Calculated properties

| Compound | Symmetry | Case | Method | Remark | Result |
|---|---|---|---|---|---|
| tetragonal Ca₅Bi₃F | I4/mcm | O_{Bi} center, Wyck. 8h, x/a = 0.34, y/b = 0.84, z/c = 0 | HSE06 | - | (+/0) thermodynamic transition level above the valence band edge 0.14 eV; donor ionization energy (+/0) 0.28 eV; acceptor ionization energy (0/-) 0.42 eV; (0/-) thermodynamic transition level below the conduction band edge 0.00 eV |
| orthorhombic LaV₂O₆(IO₃) | Pbcm | Oᵢ center | r²SCAN with HSE06 band edges | - | (2+/+) thermodynamic transition level above the valence band edge 1.05 eV; (2+/+) thermodynamic transition level below the conduction band edge 2.90 eV; (+/0) thermodynamic transition level above the valence band edge 1.13 eV; donor ionization energy (+/0) 2.83 eV |
| tetragonal erbium orthophosphate | I4₁/amd | C_{O} center | r²SCAN with HSE06 band edges | further charges may be stable; 4f levels left out | (4+/2+) thermodynamic transition level above the valence band edge 1.23 eV; (4+/2+) thermodynamic transition level below the conduction band edge 6.85 eV |
| rhombohedral TlLuTe₂ | R3̄m | Zr_{Lu} center | DD-RSH-CAM | - | (+/0) thermodynamic transition level above the valence band edge 0.22 eV; donor ionization energy (+/0) 0.77 eV; acceptor ionization energy (0/-) 0.73 eV; (0/-) thermodynamic transition level below the conduction band edge 0.27 eV |